First-principles data

formula; method; bulk modulus [GPa]; lab value
cubic spinel Ga2ZnO4; PBE; 169; bulk modulus = 233 GPa (spinel)